Computed values

| Crystal | Space group | Case | Method | Remark | ω_max(Γ) [1/cm] |
|---|---|---|---|---|---|
| GaAlB2N4 | Amm2 | -0.75% biaxial strain in the (001) plane | PET-OMat-S (machine-learned potential) | without LO-TO splitting | 928 |
| Ba2CaLaSb2 | P-4m2 | on the lattice of Ba2CaScSb2 | PET-MAD-S 1.6 (machine-learned potential) | without LO-TO splitting | 179 |